DFT-r2SCAN predicts that orthorhombic Y4PdS2 (space group Cmcm) has a dNN(Y–S) of 2.73 Å and a dNN(Y–Pd) of 2.84 Å.
DFT-r2SCAN predicts that tetragonal ordered MgIn0.25Ga0.75 (space group P4/mmm) has an absorption cross section per unit volume of a small sphere in water from 400 to 700 nm of 11 μm²/μm³ and an absorption cross section per unit volume of a small sphere in water from 700 to 1350 nm of 0.36 μm²/μm³.
DFT-r2SCAN gives cubic Rh4BiSb12 (space group Im-3) a bulk modulus B of 96 GPa.
DFT-r2SCAN gives orthorhombic Ru5PdAl6 (space group Immm) a real dielectric function ε1(633 nm) of 1.2 and an imaginary dielectric function ε2(633 nm) of 7.2.
r2SCAN+rVV10 predicts that tetragonal Fr5HBr4 (space group I4/mmm) has a ⟨q_Bader⟩(Fr) of 0.83 e, a ⟨q_Bader⟩(H) of -0.78 e and a ⟨q_Bader⟩(Br) of -0.84 e.
DFT-r2SCAN predicts that Ag5(BF4)F4 (space group I-4) has an effective mass of holes in the a–b plane of 8.9 m₀ and a hole effective mass along [001] of 17 m₀.
r2SCAN+U predicts that monoclinic BaMgFeF7 (space group P21/c) has a ⟨q_Bader⟩(Ba) of 1.77 e, a ⟨q_Bader⟩(Mg) of 1.79 e, a ⟨q_Bader⟩(Fe) of 2.14 e and a ⟨q_Bader⟩(F) of -0.81 e.
DFT-r2SCAN predicts that tetragonal LaRhPdSnSb (space group P4/nmm) has a ρλ product along the least favorable axis of 18.8 ×10⁻¹⁶ Ω m² and a spin polarization of the current of 5 %.
r2SCAN shifted to the HSE06 gap predicts that tetragonal Sr2Cu3O4I2 (space group I4/mmm) has a calculated energy difference ΔE (absorption onset minus band gap) of 0.38 eV, a photon energy at which the direct absorption coefficient reaches 10 μm⁻¹ of 2.72 eV, a coefficient of direct absorption for 589 nm light of 0.00 per μm and a η_max of an ideal 0.5 μm thick solar cell (direct transitions only) of 7.7 %.
DFT-r2SCAN predicts that tetragonal Ag4AsSe5 (space group I4) has a DOS at EF of 0.53 per eV per atom.
DFT-r2SCAN predicts that tetragonal Y4Sn2Sb (space group I-42d) has an average volume per atom of 28 Å³/atom.
r2SCAN+rVV10 gives rhombohedral Ca2PdIn (space group R3m) a ρλ product along the least favorable axis of 38.1 ×10⁻¹⁶ Ω m².
r2SCAN shifted to the HSE06 gap + spin-orbit coupling predicts that tetragonal NaPb (space group I41/acd) has a calculated energy difference ΔE (absorption onset minus band gap) of 0.17 eV, a photon energy at which the direct absorption coefficient reaches 10 μm⁻¹ of 0.74 eV, a coefficient of direct absorption for 589 nm light of 72 per μm and a η_max of an ideal 0.5 μm thick solar cell (direct transitions only) of 5.4 %.
DFT-r2SCAN predicts that tetragonal Pd7InSe2 (space group I4/mmm) has a Vzz at the In nucleus of -2.01 ×10²¹ V/m², an asymmetry parameter of the electric field gradient at In of 0.00, an absolute value of the nuclear quadrupole coupling constant of indium of 37.4 MHz, a highest zero-field quadrupole resonance frequency of the In nuclei of 6.24 MHz, a Vzz at the Se nucleus of 1.08 ×10²¹ V/m² and an asymmetry parameter of the electric field gradient at Se of 0.00.
r2SCAN+rVV10 predicts that trigonal BaSc2P2 (space group P-3m1) has a plasma frequency of 1.53 eV, a vF,rms of 2.17 ×10⁵ m/s, an interconnect figure of merit ρλ of 48.8 ×10⁻¹⁶ Ω m², a plasma frequency along the direction where it is lowest of 1.50 eV, a plasma frequency along the direction where it is highest of 1.55 eV and a ρ0λ along the best axis of 48.6 ×10⁻¹⁶ Ω m².
r2SCAN shifted to the HSE06 gap predicts that monoclinic Li2Cu2ZrS4 (space group C2/m) has an index of refraction at 589 nm almost perpendicular to the ab-plane of 2.81, a refractive index along the b axis at 589 nm of 3.11 and a refractive index n at 6° from [100] (λ = 589 nm) of 3.58.
r2SCAN+rVV10 gives orthorhombic Rb4OBrCl (space group Cmcm) a dNN(Rb–O) of 2.65 Å, a dNN(Rb–Cl) of 3.38 Å and a dNN(Rb–Br) of 3.41 Å.
r2SCAN+rVV10 predicts that monoclinic ordered NbTe0.5S1.5 (space group Pm) has an average electron effective mass of 2.90 m₀.
DFT-r2SCAN gives SrAg7Zn5 (space group Imm2) an average atomic basin volume of strontium from Bader analysis of 18.1 Å3, an average atomic basin volume of silver from Bader analysis of 19.4 Å3 and an average atomic basin volume of zinc from Bader analysis of 14.8 Å3.
DFT-r2SCAN predicts that rhombohedral Na4CdU3N8 (space group R-3m) has an electron density-of-states effective mass of 3.8 m₀, a conduction-band effective DOS at 300 K of 1.9e+20 per cm³, an E_CB2 − E_CB1 of 0.20 eV, a hole effective mass mp* of 1.4 m₀, a m*_DOS,h of 3.9 m₀ and an effective valence band density of states (300 K) of 2e+20 per cm³.
DFT-r2SCAN gives kononovite (NaMg(SO4)F) a bandgap pressure coefficient αP of 99.2 meV/GPa, a calculated hydrostatic deformation potential of the gap (dE_g/dlnV) of -6.49 eV, a calculated dE_g^dir/d ln V of -6.49 eV and a bulk modulus B of 65.4 GPa.
DFT-r2SCAN predicts that monoclinic Cu3O2(BO3) (space group P21/c) has a formation energy from the elements of -1.2 eV per atom.
DFT-r2SCAN gives Sc5Zr4 (space group I4/mmm) a stiffness coefficient c11 of 107 GPa, a stiffness coefficient c12 of 32.2 GPa, a stiffness coefficient c13 of 52.4 GPa, a stiffness coefficient c33 of 86.8 GPa, a stiffness coefficient c44 of 44.2 GPa and a stiffness coefficient c66 of 15.8 GPa.
DFT-r2SCAN predicts that cubic MnIr3 (space group Pm-3m) has a dNN(Mn–Ir) of 2.70 Å.
r2SCAN+rVV10 predicts that monoclinic Rb2Cu2AuBr6 (space group C2/m) has a Br 4p orbital occupancy per atom of 5.5 and a centre of gravity of the occupied Br 4p states with respect to the Fermi energy of -3.24 eV.
DFT-r2SCAN predicts that tetragonal VPt6Ga (space group P4/mmm) has a formation energy from the elements of -0.5 eV per atom.
r2SCAN+rVV10 shifted to the HSE06 gap gives triclinic C15H16N5O3 (space group P-1) an index of refraction at 589 nm approximately perpendicular to the bc-plane of 1.82, a 589 nm refractive index along an indicatrix axis inclined at 10° to b of 1.90 and a refractive index at 589 nm at 14° to the c axis of 2.10.
r2SCAN+U predicts that BiFePtO6 (space group P-31c) has a maximum local spin magnetic moment μ_spin within a sphere of 3.90 μ_B.
DFT-r2SCAN gives hexagonal LaMg2Ni3 (space group P6/mmm) a shear elastic modulus of 41.3 GPa, an elastic modulus (E) of 106 GPa, a transverse contraction ratio of 0.28, a crystal density of 5.62 g/cc, a bulk modulus B of 81.0 GPa and a universal anisotropy of 0.18.
r2SCAN+rVV10 predicts that monoclinic BaIrAuBi2 (space group P21/m) has a Vzz at the Ba nucleus of 2.25 ×10²¹ V/m², an asymmetry parameter of the electric field gradient at Ba of 0.49, an absolute value of the nuclear quadrupole coupling constant of barium of 12.8 MHz and a highest zero-field quadrupole resonance frequency of the Ba nuclei of 6.67 MHz.
DFT-r2SCAN predicts that W2Mo (space group Fmmm) has a shear elastic modulus of 150 GPa, an elastic modulus (E) of 387 GPa, a transverse contraction ratio of 0.29, a crystal density of 16.2 g/cc, a bulk modulus B of 304 GPa and a universal anisotropy of 0.07.
DFT-r2SCAN predicts that cubic MgZrNiIr (space group F-43m) has an average volume per atom of 16 Å³/atom.